crystal, space group, functional, modulus of rigidity (G) [GPa], modulus of elasticity [GPa], experiment
LiCrTc2O6, R3, r2SCAN+U, 49, 132, -
V2Si2O7, P-1, r2SCAN+U, 80, 209, -
Y3AlH4, P4/mmm, DFT-r2SCAN, 51, 126, -
ZrOSe, P4/nmm, r2SCAN+rVV10, 84, 213, -
VCo3Be2, Cmcm, DFT-r2SCAN, 123, 305, -
Ni2FeRuO6, R3, r2SCAN+U, 83, 219, -
Ti3OsIr, P4mm, DFT-r2SCAN, 115, 294, -
Li5Ni6O9, P1, r2SCAN+U, 73, 189, -
vanadium trioxide, Fddd, DFT-r2SCAN, 97, 238, "V2O3 (α-Al2O3 type (trigonal), R-3c): shear modulus = 81.2 GPa (single crystal, 298 K, Hill average, ultrasonic pulse)"
Zn2GeS4, I-4, DFT-r2SCAN, 31, 77, -
FeCo2, P-3m1, DFT-r2SCAN, 116, 292, -
PbZr2O2, I4/mmm, DFT-r2SCAN, 40, 110, -
FeCoAl4, I41/amd, DFT-r2SCAN, 102, 250, -
SrMo6Se6, P-6, r2SCAN+rVV10, 30, 75, -
CsSmSe2, R-3m, r2SCAN+rVV10, 23, 58, -
BeCN2, Pca21, DFT-r2SCAN, 119, 250, -